HSE06 run on CaAs2O6 (No. 162) finished: calculated smallest direct band-gap energy Eg,dir = 6.09 eV